matlockite PbClF; r2SCAN+rVV10; elastic shear modulus 23 GPa; tensile modulus 61 GPa
BiNiO3 [P21/c]; r2SCAN; elastic shear modulus 69 GPa; tensile modulus 179 GPa
Sc3TiN4 [R-3m]; r2SCAN; elastic shear modulus 182 GPa; tensile modulus 432 GPa
orthorhombic Pt3Pb2Te2 [Pmmn, no. 59]; r2SCAN+rVV10; elastic shear modulus 20 GPa; tensile modulus 51 GPa
orthorhombic GdRhIn2 [Cmcm, no. 63]; r2SCAN; elastic shear modulus 31 GPa; tensile modulus 84 GPa
monoclinic Ge2SiSe6 [C2/c, no. 15]; r2SCAN+rVV10; elastic shear modulus 15 GPa; tensile modulus 37 GPa
hexagonal Er3CuGeS7 [P63, no. 173]; r2SCAN+rVV10; elastic shear modulus 36 GPa; tensile modulus 93 GPa
tetragonal Pt5Se4 [I4/m, no. 87]; r2SCAN; elastic shear modulus 13 GPa; tensile modulus 38 GPa
monoclinic Ti6C2O [C2/m, no. 12]; r2SCAN; elastic shear modulus 111 GPa; tensile modulus 274 GPa
trigonal Sr3MgTa2O9 [P-3m1, no. 164]; r2SCAN+rVV10; elastic shear modulus 98 GPa; tensile modulus 243 GPa
monoclinic Sc5TaC4 [C2/m, no. 12]; r2SCAN; elastic shear modulus 99 GPa; tensile modulus 238 GPa
orthorhombic Mo2OsB2 [Pnnm, no. 58]; r2SCAN; elastic shear modulus 169 GPa; tensile modulus 435 GPa